When the (010) surface of Y6CSe3S2 (space group C2/m) (5.8 Å thick layer) is calculated with PBEsol, the DOS within ~0.2 eV of EF is 0.636 states/eV per atom.
When a neutral zinc vacancy defect (v_Zn) (5-fold site) in Zn4ScLa3 (space group P4/mmm) (32-atom simulation cell) is calculated with r2SCAN+D3(BJ)-ATM, the DOS within ~0.4 eV of EF is 0.890 states/eV per atom.